When Hf3Al2B4 [R32] (+1.6% [1-100] uniaxial strain) is calculated with BEEF-vdW, the calculated band gap is 0.00 eV.
When Mg3BN3 [P6_3/m] is calculated with DD-RSH-CAM, the calculated band gap is 3.79 eV.